DFT results

PBE run on HfTiO4 in I-4m2, +1.5% shear strain between [110] and [001] finished: longest distance from O to its first shell of neighbours = 2.151 Å
r2SCAN run on monoclinic LaLuO6Y2 in Pm, ε_[010] = -2%, uniaxial finished: longest distance from O to its first shell of neighbours = 3.077 Å, mean transverse strain = 1.001 %
PBE run on orthorhombic CMg3O in Cmme, 4 GPa finished: longest distance from O to its first shell of neighbours = 2.364 Å, change in volume = -4.903 %
PBEsol run on monoclinic NbO5V in Cm, 4 GPa finished: longest distance from O to its first shell of neighbours = 2.160 Å, change in volume = -2.796 %